bare TiC(100) versus amorphous SiO$_2$ with 4.1 OH per nm², initial uptake of bis(cyclopentadienyl)ruthenium with no inhibitor, precursor pressure of 10 Pa by transition-state theory on optB88-vdW//r²SCAN+rVV10 (no better than guessing on published processes) (remark: r2SCAN+rVV10 missed its lab check on sticking probabilities; first steps on ideal surfaces, not a film's selectivity; one patch of a glass that a learned potential made; the limits are for a further step that takes 1 s or no time; the slab has a lower form; this approach missed its lab check on selectivity) -> lower limit of lg(r_TiC(100)/r_SiO$_2$) at 350 °C 2.7, upper limit of log10 of the uptake rate on TiC(100) over that on SiO$_2$ at 350 °C 3.9